{"compound": "a Σ13(320) grain boundary in Mo, second form, with C in hole 1 and C in hole 2", "method": "PET-MAD (a learned potential)", "energy of segregation per defect [eV]": -2.16, "GB energy [J/m^2]": 0.0300, "excess volume ΔV/A [Å]": 0.332}
{"compound": "Ru (101̄2) grain boundary with O at interstitial site 3", "method": "r2SCAN (our DFT code, on a learned potential's structure, mesh ang: 32)", "energy of segregation per defect [eV]": -0.85}
{"compound": "2-fold supercell of the copper Σ3(112) grain boundary containing interstitial oxygen at position 3", "method": "r2SCAN (VASP, on a learned potential's structure, cutoff ev: 450, mesh ang: 40)", "energy of segregation per defect [eV]": -0.88}
{"compound": "Ru (112̄3) grain boundary with S at interstitial site 2", "method": "r2SCAN (VASP, on a learned potential's structure, cutoff ev: 450, mesh ang: 32, semicore: True)", "energy of segregation per defect [eV]": -2.33}
{"compound": "Mo Σ9(114) GB with S segregated to the spacious substitutional site", "method": "PET-MAD (a learned potential, grain ang: 18, relaxed ang: 12)", "energy of segregation per defect [eV]": -1.38, "GB energy [J/m^2]": 0.8, "excess volume ΔV/A [Å]": 1.26}
{"compound": "Ru (112̄4) grain boundary with C at interstitial site 3", "method": "r²SCAN", "energy of segregation per defect [eV]": -0.4, "GB energy [J/m^2]": 1.74, "excess volume ΔV/A [Å]": 0.546, "specific GB resistivity γ [fΩ m²]": 0.655}
{"compound": "Cu Σ11(113) GB + S_i (site 2) + O_Cu (tight site) in a ×2 cell", "method": "PET-MAD (a learned potential, grain ang: 15, relaxed ang: 10)", "energy of segregation per defect [eV]": -0.26, "GB energy [J/m^2]": -0.0400, "excess volume ΔV/A [Å]": 1.24}
{"compound": "Σ = 3 (111) boundary in molybdenum with the atom at its spacious site removed", "method": "r2SCAN (VASP, on a learned potential's structure, coarse mesh)", "energy of segregation per defect [eV]": -3.07}
{"compound": "Σ5(210) Cu GB with S_i at site 1 and S_Cu at the loose site", "method": "HSE06 (our DFT code, on a learned potential's structure, mesh ang: 32)", "energy of segregation per defect [eV]": -1.25}